DFT results

lanthanum nickel silicide LaNiSi₂ (Cmcm), (001)-oriented surface, film 6.1 angstroms in thickness by LDA => work function 3.97 eV
intermetallic MgAl₂ (P3̄m1) by PBE => volume per atom 18.5 Å^3/atom
TaWS4 (P-6m2), neutral Ta vacancy, 24-atom cell by PBE+D3(BJ) => average nearest-neighbor outward relaxation at the defect site 0.022 Å, max. displacement of host atoms 0.070 Å
Hf5Zr2N7 (Immm) by r²SCAN (remark: doubtful: it includes the strain energy of another functional's geometry) => ΔH_f -1.99 eV/atom
aluminum indium gallium arsenide AlInGa₄As₆ (C222) by PET-MAD-S 1.6 (machine-learned potential) => ΔH_f -0.45 eV/atom
B2NP (P3m1) by PBE (remark: doubtful: it includes the strain energy of another functional's geometry) => ΔH_f -0.22 eV/atom
NaYF4, (11-20) film, about 8 Å thick ({110} on the underlying cubic axes) by HSEsol => computed minimum vertical band gap 7.949 eV
TiPt₃SSe₇ (P3m1), neutral Se monovacancy (site 4 of 7), cell size N_atoms = 36 by PBE+D3(BJ) => average nearest-neighbor outward relaxation at the defect site -0.018 Å, max. displacement of host atoms 0.073 Å
HfSSe, two-dimensional crystal by LDA => VBM depth below vacuum 5.83 eV
Heusler CrFe₂Al(110) surface, film 7.9 angstroms in thickness by PBEsol (remark: doubtful) => work function 4.98 eV
HgZn₂SeTe₂ (Cm), with +4.5% equibiaxial strain parallel to (101̄0) in the ordered crystal's frame by PBEsol => cell parameter a 7.184 Å, length of lattice vector b 4.501 Å, unit-cell parameter c 10.98 Å
rhombohedral GeTe(112̄0) surface, film 12.7 angstroms in thickness by PBEsol (remark: doubtful: it includes the strain energy of another functional's geometry) => specific surface energy 0.44 J m⁻²
titanium tin selenide TiSn₂Se₆ (R3̄), neutral Se monovacancy, 36-site supercell, all Δμ = 0 relative to the elemental phases by PET-OMat-S (machine-learned potential) (remark: doubtful: it includes the strain energy of another functional's geometry) => E_form 0.40 eV
ordered Hf₀.₅Ti₀.₅B (P2₁/m), neutral O interstitial defect, 32-site supercell, all Δμ = 0 relative to the elemental phases by SevenNet-l3i5 (machine-learned potential) => E_form -2.95 eV
cotunnite-type ThS₂(001) surface, film 17.1 angstroms in thickness by PET-MAD-S 1.6+D3(BJ) (machine-learned potential) => specific surface energy 1.09 J m⁻²
hafnium titanium carbide Hf₂Ti₆C₅ (R3̄m) by r²SCAN => average DOS within approximately ±0.4 eV of the Fermi level 0.459 states/eV per atom, mixing energy relative to Hf₈C₅ and Ti₈C₅ in the R3̄m structure 20.01 meV per atom